Relaxed structures from a DFT study of the reaction Al(CH3CH(CH2)CH3)3* → Al(CH3CH(CH2)CH3)2* + CH3CH(CH2)CH3* on Al/Ni-terminated NiAl(110) precovered with 1.2 iPr-dad per nm²

They can include metastable forms and reference structures, such as a clean host or a free molecule. Learned potentials proposed many of the starting structures, and made any amorphous part.

A slab (Al56C16H32N4Ni56), relaxed in rev-vdW-DF2 with the first 56 atoms held:
164
Lattice="14.112 0 0 -4.704 11.6418 0 0 0 25" pbc="T T F"
Ni 0 0 6
Ni 7.056 0 6
Al 4.704 0.832 6
Al 11.76 0.832 6
Ni 2.352 1.663 6
Ni 9.408 1.663 6
Al 0 2.495 6
Al 7.056 2.495 6
Ni 4.704 3.326 6
Ni 11.76 3.326 6
Al 2.352 4.158 6
Al 9.408 4.158 6
Ni 0 4.989 6
Ni 7.056 4.989 6
Al -2.352 5.821 6
Al 4.704 5.821 6
Ni 2.352 6.652 6
Ni 9.408 6.652 6
Al 0 7.484 6
Al 7.056 7.484 6
Ni -2.352 8.316 6
Ni 4.704 8.316 6
Al 2.352 9.147 6
Al 9.408 9.147 6
Ni 0 9.979 6
Ni 7.056 9.979 6
Al -2.352 10.81 6
Al 4.704 10.81 6
Ni 3.528 0 8.037
Ni 10.584 0 8.037
Al 1.176 0.832 8.037
Al 8.232 0.832 8.037
Ni 5.88 1.663 8.037
Ni 12.936 1.663 8.037
Al 3.528 2.495 8.037
Al 10.584 2.495 8.037
Ni 1.176 3.326 8.037
Ni 8.232 3.326 8.037
Al -1.176 4.158 8.037
Al 5.88 4.158 8.037
Ni 3.528 4.989 8.037
Ni 10.584 4.989 8.037
Al 1.176 5.821 8.037
Al 8.232 5.821 8.037
Ni -1.176 6.652 8.037
Ni 5.88 6.652 8.037
Al 3.528 7.484 8.037
Al 10.584 7.484 8.037
Ni 1.176 8.316 8.037
Ni 8.232 8.316 8.037
Al -1.176 9.147 8.037
Al 5.88 9.147 8.037
Ni -3.528 9.979 8.037
Ni 3.528 9.979 8.037
Al 1.176 10.81 8.037
Al 8.232 10.81 8.037
Al 11.754 0.822 10.037
Al 0.005 2.514 10.046
Ni 4.737 3.306 10.036
Al 2.377 4.17 10.037
Ni 0.013 4.992 10.014
Ni 7.069 4.983 10.044
Al -2.347 5.823 10.017
Ni 9.396 6.641 10.005
Ni 2.361 6.657 10.032
Al 7.043 7.48 10.045
Ni 4.697 8.312 10.046
Al 9.392 9.134 10.044
Al 2.338 9.15 10.024
Ni 7.049 9.968 10.022
Al 4.703 10.792 10.048
Ni 0.028 -0.001 10.084
Ni 7.072 0.015 10.084
Al 4.713 0.831 10.14
Ni 2.359 1.659 10.088
Al 7.069 2.489 10.085
Ni 11.74 3.3 10.079
Al 9.412 4.153 10.068
Al 4.706 5.824 10.056
Al -0.001 7.488 10.062
Ni -0.049 9.991 10.085
Al -2.365 10.815 10.137
Ni 9.391 1.664 10.165
Ni -2.345 8.355 10.162
Ni 12.931 1.652 11.936
Ni 1.224 3.383 11.948
Ni 10.652 5.003 11.944
Ni -1.188 6.604 11.944
Ni 8.162 3.489 12.034
Ni 3.511 5.026 11.992
Ni 5.879 6.694 11.989
Ni 1.226 8.292 11.957
Ni 8.171 8.302 11.972
Ni 3.504 9.92 11.957
Ni 5.888 11.616 11.95
Ni 5.94 1.753 12.12
Al 3.587 2.56 12.117
Al -1.135 4.145 12.14
Al 5.828 4.259 12.125
Al 10.539 7.409 12.119
Ni -3.644 9.855 12.053
Al 1.164 10.77 12.103
Al 8.185 10.814 12.136
Ni -1.182 11.603 12.127
Al 8.276 0.701 12.231
Al 1.142 0.944 12.176
Al 1.168 5.835 12.183
Al 8.236 5.872 12.17
Al 3.538 7.473 12.206
Al 5.862 9.161 12.208
Al 10.583 2.477 12.287
Al -1.074 9.088 12.364
N 2.127 0.195 13.663
N 7.341 1.539 13.682
C 7.931 2.884 13.944
C -3.372 10.652 13.931
N -1.587 8.969 14.247
N 10.344 2.584 14.254
H 12.369 2.267 14.444
C -2.827 9.425 14.424
H -4.33 10.868 14.433
H 6.097 0.09 14.51
H 7.195 3.5 14.486
H -0.85 7.022 14.457
H 3.161 1.766 14.553
H 0.772 2.38 14.716
C 9.181 2.899 14.732
H 0.969 8.681 14.834
C 6.843 0.812 14.899
C 2.444 0.992 14.895
H 3.756 10.989 14.889
C 11.534 2.484 15.139
H 11.887 4.625 15.104
C -1.042 7.897 15.114
H -3.525 8.85 15.052
H 5.332 2.312 15.387
C 1.22 1.709 15.466
C 7.939 0.011 15.598
H 11.203 0.376 15.553
H -0.695 11.277 15.563
C 0.309 8.365 15.658
H 0.454 0.99 15.797
H 9.121 3.226 15.786
C 11.828 3.808 15.839
C 6.125 1.731 15.882
H 11.212 6.994 15.852
C 3.127 0.151 15.967
H 8.682 0.672 16.066
C 11.417 1.306 16.101
C -1.971 7.444 16.234
H 0.808 7.542 16.194
H 1.513 2.314 16.339
H 6.822 2.432 16.366
H -1.32 3.74 16.365
H 0.181 9.211 16.352
H -2.266 11.033 16.369
H 2.794 11.029 16.392
H 12.363 1.18 16.646
H 11.055 4.062 16.582
H 5.671 1.126 16.678
H 3.433 0.794 16.804
H 10.621 1.47 16.844
H -1.454 6.678 16.829
H -2.232 8.275 16.909
